{"formula": "TiBi2O5", "sg": "Cmc21", "xc": "DFT (r2SCAN)", "self-trapped electron level depth [eV]": 0.89, "E_ST (electron) [eV]": 0.14, "energy level below the CBM of an electron self-trapped on Bi [eV]": 0.00}
{"formula": "GaAsSe3", "sg": "Cmc21", "xc": "rev-vdW-DF2", "net magnetization [Bohr magnetons per atom]": 0.0}
{"formula": "Ba4LaIn4Bi5", "sg": "P4nc", "xc": "r²SCAN+rVV10", "mean E_vac for a set of vacancies [eV]": 1.53}
{"formula": "Zn2TaN3", "sg": "Cmc21", "xc": "r²SCAN+rVV10", "mass density [g/cm^3]": 7.85, "energy above the lowest-energy combination of other phases [meV/atom]": -100, "atomisation energy per atom [eV/atom]": 5.07}
{"formula": "VHfSi", "sg": "P4/nmm", "xc": "DFT (r2SCAN)", "mass density [g/cm^3]": 9.01, "energy above the lowest-energy combination of other phases [meV/atom]": -86, "atomisation energy per atom [eV/atom]": 6.04, "Fermi-level density of states [per eV per atom]": 0.39}
{"formula": "Cd2Si2AsP3", "sg": "C2", "xc": "hybrid DFT (HSE06)", "E_f [eV/atom]": -0.2}
{"formula": "WIn6O12", "sg": "R-3", "xc": "hybrid DFT (HSE06)", "remark": "without LO-TO splitting", "ω_max(Γ) [1/cm]": 839}
{"formula": "Cu2SiTe3", "sg": "Cc", "case": "(13-3) facet", "xc": "DFT (r2SCAN)", "remark": "may be polar", "surface energy per unit area [J/m2]": 0.4}